Simulation summary

DFT-r2SCAN predicts that orthorhombic Sr3Ga4 [Immm, No. 71] has an imaginary dielectric function ε2 (interband only) at 3 eV of 9.9 and an imaginary dielectric function ε2 (interband only) at 5 eV of 5.9. DFT-r2SCAN gives tetragonal Sr2PtZn3Ga4 [P-4m2, No. 115] an imaginary dielectric function ε2 (interband only) at 0.5 eV of 71, an imaginary dielectric function ε2 (interband only) at 0.75 eV of 45, an imaginary dielectric function ε2 (interband only) at 1 eV of 24, an imaginary dielectric function ε2 (interband only) at 1.25 eV of 21, an imaginary dielectric function ε2 (interband only) at 1.5 eV of 30 and an imaginary dielectric function ε2 (interband only) at 2 eV of 13. DFT-r2SCAN predicts that trigonal Mg6Rh2Ag [P-3m1, No. 164] has an imaginary dielectric function ε2 (interband only) at 0.5 eV of 78, an imaginary dielectric function ε2 (interband only) at 0.75 eV of 39, an imaginary dielectric function ε2 (interband only) at 1 eV of 23, an imaginary dielectric function ε2 (interband only) at 1.25 eV of 13, an imaginary dielectric function ε2 (interband only) at 1.5 eV of 11 and an imaginary dielectric function ε2 (interband only) at 2 eV of 11. r2SCAN+rVV10 gives hexagonal PtTe2 [P6_3mc, No. 186] an imaginary dielectric function ε2 (interband only) at 0.5 eV of 10, an imaginary dielectric function ε2 (interband only) at 0.75 eV of 22, an imaginary dielectric function ε2 (interband only) at 1 eV of 28, an imaginary dielectric function ε2 (interband only) at 1.25 eV of 25, an imaginary dielectric function ε2 (interband only) at 1.5 eV of 32 and an imaginary dielectric function ε2 (interband only) at 2 eV of 23. DFT-r2SCAN predicts that CaNi3Ge2 [P63/mmc] has an imaginary dielectric function ε2 (interband only) at 3 eV of 8.4 and an imaginary dielectric function ε2 (interband only) at 5 eV of 7.0. DFT-r2SCAN gives monoclinic Sc3Cu2Al4 [C2/m, No. 12] an imaginary dielectric function ε2 (interband only) at 3 eV of 10 and an imaginary dielectric function ε2 (interband only) at 5 eV of 11. DFT-r2SCAN gives orthorhombic Ti2NbRh5 [Pbam, No. 55] an imaginary dielectric function ε2 (interband only) at 0.5 eV of 86, an imaginary dielectric function ε2 (interband only) at 0.75 eV of 51, an imaginary dielectric function ε2 (interband only) at 1 eV of 41, an imaginary dielectric function ε2 (interband only) at 1.25 eV of 38, an imaginary dielectric function ε2 (interband only) at 1.5 eV of 35 and an imaginary dielectric function ε2 (interband only) at 2 eV of 30. DFT-r2SCAN predicts that tetragonal SrNiZnGe2 [I-4m2, No. 119] has an imaginary dielectric function ε2 (interband only) at 0.5 eV of 35, an imaginary dielectric function ε2 (interband only) at 0.75 eV of 22, an imaginary dielectric function ε2 (interband only) at 1 eV of 12, an imaginary dielectric function ε2 (interband only) at 1.25 eV of 9.2, an imaginary dielectric function ε2 (interband only) at 1.5 eV of 6.6 and an imaginary dielectric function ε2 (interband only) at 2 eV of 12. DFT-r2SCAN predicts that MnNiCuZn [F-43m] has an imaginary dielectric function ε2 (interband only) at 3 eV of 9.9 and an imaginary dielectric function ε2 (interband only) at 5 eV of 5.6. DFT-r2SCAN predicts that tetragonal BaMgGaGe2 [I-4m2, No. 119] has an imaginary dielectric function ε2 (interband only) at 3 eV of 16 and an imaginary dielectric function ε2 (interband only) at 5 eV of 6.7. DFT-r2SCAN gives tetragonal Ca2MgAsN [P4/mmm, No. 123] an imaginary dielectric function ε2 (interband only) at 0.5 eV of 2.5, an imaginary dielectric function ε2 (interband only) at 0.75 eV of 2.4, an imaginary dielectric function ε2 (interband only) at 1 eV of 2.3, an imaginary dielectric function ε2 (interband only) at 1.25 eV of 2.2, an imaginary dielectric function ε2 (interband only) at 1.5 eV of 2.2 and an imaginary dielectric function ε2 (interband only) at 2 eV of 2.4. r2SCAN+rVV10 predicts that tetragonal Y4Cu3Bi8 [P-4m2, No. 115] has an imaginary dielectric function ε2 (interband only) at 0.5 eV of 56, an imaginary dielectric function ε2 (interband only) at 0.75 eV of 30, an imaginary dielectric function ε2 (interband only) at 1 eV of 23, an imaginary dielectric function ε2 (interband only) at 1.25 eV of 18, an imaginary dielectric function ε2 (interband only) at 1.5 eV of 15 and an imaginary dielectric function ε2 (interband only) at 2 eV of 17. r2SCAN+rVV10 gives SrRhSn [P4/nmm] an imaginary dielectric function ε2 (interband only) at 0.5 eV of 15, an imaginary dielectric function ε2 (interband only) at 0.75 eV of 18, an imaginary dielectric function ε2 (interband only) at 1 eV of 16, an imaginary dielectric function ε2 (interband only) at 1.25 eV of 19, an imaginary dielectric function ε2 (interband only) at 1.5 eV of 18 and an imaginary dielectric function ε2 (interband only) at 2 eV of 15. DFT-r2SCAN predicts that RuCuZnGa [Pmmm] has an imaginary dielectric function ε2 (interband only) at 3 eV of 13 and an imaginary dielectric function ε2 (interband only) at 5 eV of 9.1. DFT-r2SCAN predicts that orthorhombic BaRhAl4 [Pmma, No. 51] has an imaginary dielectric function ε2 (interband only) at 0.5 eV of 36, an imaginary dielectric function ε2 (interband only) at 0.75 eV of 21, an imaginary dielectric function ε2 (interband only) at 1 eV of 20, an imaginary dielectric function ε2 (interband only) at 1.25 eV of 22, an imaginary dielectric function ε2 (interband only) at 1.5 eV of 25 and an imaginary dielectric function ε2 (interband only) at 2 eV of 16. DFT-r2SCAN gives orthorhombic CaRu2SiC [Cmcm, No. 63] an imaginary dielectric function ε2 (interband only) at 3 eV of 14 and an imaginary dielectric function ε2 (interband only) at 5 eV of 7.0.